Simulation summary

* BiSb₃Te₆ (0001) surface (R3m), outermost layer Te, subsurface Sb, Te, Sb, Te, Te and Bi, from the bulk band edges: r²SCAN+rVV10 electron affinity 4.44 eV
* Nd3CuSnS7 (P63), (10-10) surface, ending in S over S and Nd, from the bulk band edges: r²SCAN (remark: 4f levels left out) electron affinity 3.63 eV
* In5As3S3 (Pmm2), (110) surface, ending in half a plane of In over S, from the bulk band edges: r²SCAN+rVV10 electron affinity 4.86 eV
* MgRhF₆ (0001) surface (R-3), outermost layer Mg, subsurface 3 F, from the bulk band edges: HSE electron affinity 9.18 eV
* Mg2Ge2As3P (C2), (110) surface, ending in half a plane of As over Mg, from the bulk band edges: HSE electron affinity 3.25 eV
* AlN (Fm-3m), (110) surface, ending in half a plane of AlN over AlN, from the bulk band edges: r²SCAN electron affinity -0.33 eV; vs experimental value: AlN (P63mc): electron affinity 1.9 eV
* CdZn3O4 (Pmn21), (010) surface, ending in Zn2O2 over O, from the bulk band edges: r²SCAN electron affinity 5.53 eV
* orthorhombic-I hafnium oxide (001) surface (Pbca), outermost layer O, subsurface O and Hf, from the bulk band edges: HSE electron affinity 3.16 eV; vs experimental value: HfO2 (phase not stated): electron affinity 2.7 eV
* FeNbO₄ (iron(III) niobate) (C2/m), (001)-oriented surface, outermost layer O, subsurface O and FeO, from the bulk band edges: r²SCAN+U electron affinity 4.30 eV
* Cu2InO4 (I41/a), (101) surface, ending in O over O and 3 Cu, from the bulk band edges: HSE electron affinity 6.52 eV
* huntite-type holmium aluminum borate (10-11) surface, outermost layer O, subsurface O and B, from the bulk band edges: r²SCAN (remark: 4f levels left out) electron affinity 1.52 eV
* 6H-ZnS (P63mc), (10-10) surface, ending in ZnS over ZnS, from the bulk band edges: HSE electron affinity 3.67 eV; vs experimental value: ZnS (phase not stated): electron affinity 3.9 eV (300 K)
* MgBe₂N₂ (0001) surface (P-3m1), outermost layer Be, subsurface N, from the bulk band edges: r²SCAN electron affinity -0.22 eV
* alpha-praseodymium metaborate (010) surface, outermost layer 2 B, subsurface 2 O, from the bulk band edges: r²SCAN (remark: 4f levels left out) electron affinity 1.30 eV
* Ba2Pd(AsO4)2 (C2/m), (20-1) surface, ending in Ba over O, from the bulk band edges: r²SCAN electron affinity 2.55 eV
* Ba₂BiAlS₅ (130) surface (Cmc2₁), outermost layer S, subsurface 2 S and S, from the bulk band edges: HSE electron affinity 3.32 eV
* CoAs2 (P21/c), (001) surface, ending in As over As and Co, from the bulk band edges: HSE electron affinity 4.84 eV
* AgAlSeS (Cc), (11-1) surface, ending in S over Al, from the bulk band edges: HSE electron affinity 3.99 eV
* Ba₂TmNbO₆ (100) surface (Fm-3m), outermost layer TmNbO₄, subsurface O, from the bulk band edges: r²SCAN (remark: 4f levels left out) electron affinity 2.19 eV
* Ag₂O₃ (silver(III) oxide) (Fdd2), (010)-oriented surface, outermost layer O, subsurface Ag, from the bulk band edges: HSE electron affinity 5.81 eV
* Ba₂CaWN₄ (101) surface (Fddd), outermost layer Ba, subsurface Ca, from the bulk band edges: HSE electron affinity -0.48 eV
* Cs3Au2Br11 (P21/c), (010) surface, ending in Br over half a plane of Br, Br, Cs, Br, Br, Au, half a plane of Br and Cs, from the bulk band edges: HSE electron affinity 5.91 eV
* CrF₅ (chromium pentafluoride) (Pbcm), (100)-oriented surface, outermost layer F, subsurface 2 F, from the bulk band edges: HSE electron affinity 7.82 eV
* ordered GaAs₀.₇₅P₀.₂₅ (110) surface (P-43m), outermost layer Ga₂As₂, subsurface Ga₂AsP, from the bulk band edges: HSE electron affinity 3.71 eV